| Crystal | Symmetry | Case | Functional | Result |
|---|---|---|---|---|
| MnFeCu4Ga6 | I4/mmm | - | HSE06 | DOS near EF (about ±0.4 eV) 0.197 states/eV per atom; spin polarization near the Fermi level -4.22 %; highest spin magnetic moment among all atomic sites 3.417 μ_B |
| hafnium iridium gold silicide Hf₄IrAuSi₄ | P4/m | - | TPSS | DOS near EF (about ±0.4 eV) 0.405 states/eV per atom |
| Ir-Cu-Al compound IrCuAl₆ | P4/mmm | neutral Ir vacancy, 32-atom cell | r2SCAN | DOS near EF (about ±0.4 eV) 0.346 states/eV per atom |
| WHfTe2S2 | Cm | - | LDA | DOS near EF (about ±0.4 eV) 0.549 states/eV per atom |
| hafnium tantalum vanadium carbide HfTa₂VC₃ | R3m | neutral Ta vacancy (site 1 of 2), 28-atom cell | r2SCAN+SOC | DOS near EF (about ±0.4 eV) 0.440 states/eV per atom |
| Ni6AgBi | P4/mmm | - | LDA | DOS near EF (about ±0.4 eV) 1.359 states/eV per atom; spin polarization near the Fermi level -16.25 %; highest spin magnetic moment among all atomic sites 0.176 μ_B |
| Hf₄TaSSe₉ | P1 | neutral Se vacancy (site 8 of 9), 30-atom cell | r2SCAN | DOS near EF (about ±0.4 eV) 0.157 states/eV per atom |
| Mo3Zn | Pm-3n | W substituting for Mo, 1 in 24 | PBEsol | DOS near EF (about ±0.4 eV) 0.699 states/eV per atom |